Simulation summary

| Formula | Space group | System | Theory | Remark | Defect formation enthalpy ΔHf [eV] |
|---|---|---|---|---|---|
| MgCdGe2As4 | No. 82 | neutral native Cd interstitial (Cd_{i}), 32-atom supercell, referenced to the pure elements | TPSS | doubtful: it includes the strain energy of another functional's geometry | 2.02 |
| M'-YTaO4 | P2/c | neutral O vacancy (4-fold site), 24-atom cell, from the pure elements | DFT (PBE) | doubtful: it includes the strain energy of another functional's geometry | 5.96 |
| wurtzite boron nitride | - | neutral H in an interstitial position (H_{i}), 36-site supercell, μ_N at the N-rich limit | r2SCAN meta-GGA | doubtful: it includes the strain energy of another functional's geometry | 5.28 |
| HfTiTa2Si8 | No. 6 | neutral Si vacancy (VSi) (site 5 of 8), 24-atom supercell, referenced to the pure elements | PET-OMat-S (machine-learned potential) | - | 0.32 |
| potassium chromite | No. 12 | neutral H in an interstitial position (H_{i}), 32-atom supercell, referenced to the pure elements | DFT (PBEsol) | doubtful: it includes the strain energy of another functional's geometry | 1.96 |
| tr6-calcium disilicide | - | neutral native Si interstitial (Si_{i}), 24-site supercell, μ_Si at the Si-rich limit | DFT (PBEsol) | - | 1.87 |
| Ge5C | No. 156 | neutral H in an interstitial position (H_{i}), 24-site supercell, μ_C at the C-rich limit | r2SCAN meta-GGA | - | -0.35 |
| BaSr3F8 | No. 221 | neutral native Ba interstitial (Ba_{i}), 24-atom supercell, referenced to the pure elements | SevenNet-l3i5 (machine-learned potential) | - | 4.50 |
| Ga3PAs2 | P3m1 | neutral P-on-As antisite (site 1 of 2), under -0.75% of biaxial strain in the (0001) plane ({111} on the underlying cubic axes), 24-atom cell, from the pure elements | DFT (PBE) | - | -0.18 |
| TiGaAl | No. 109 | neutral Ti antisite on the Al site (TiAl) (next to 2 Al, 6 Ga and 4 Ti), 24-atom supercell, referenced to the pure elements | MACE-MPA-0 (machine-learned potential) | - | 0.29 |
| TiCoSi | No. 157 | neutral Si vacancy (VSi) (next to 3 Co and 6 Ti), 27-atom supercell, referenced to the pure elements | PET-OMat-S (machine-learned potential) | - | 3.32 |
| MgZnO2 | No. 156 | neutral Mg vacancy (VMg) (site 3 of 3), 48-atom supercell, referenced to the pure elements | MACE-MPA-0 (machine-learned potential) | - | 6.72 |
| Al3BN4 | No. 111 | neutral Al vacancy (VAl) (site 1 of 2), +2.4% biaxial (001) strain, 32-atom supercell, elemental reference states | PW91 | doubtful: it includes the strain energy of another functional's geometry | 7.72 |
| TaWS3Te | No. 156 | neutral native S interstitial (S_{i}), 24-atom supercell, referenced to the pure elements | PET-OMat-S (machine-learned potential) | doubtful: it includes the strain energy of another functional's geometry | 3.36 |
| MoSSe | No. 187 | neutral Li in an interstitial position (Li_{i}), 36-atom supercell, referenced to the pure elements | MACE-MPA-0 (machine-learned potential) | doubtful: it includes the strain energy of another functional's geometry | -1.52 |
| Pd6Si2Ge | No. 143 | neutral Pd vacancy (VPd) (4-fold site), 27-atom supercell, referenced to the pure elements | PET-OMAD-S (machine-learned potential) | - | 1.52 |